Zn_Ti in a-Ti$_{42}$Si$_8$N$_{50}$, average over sites / r²SCAN (remark: not checked against measurements; a learned potential made the glass; other atoms move most in some hops; sites were chosen for an easy hop of the host's atom) / excess activation energy of vacancy-mediated hopping over Ti's own (hop barrier difference less vacancy binding) -0.93 eV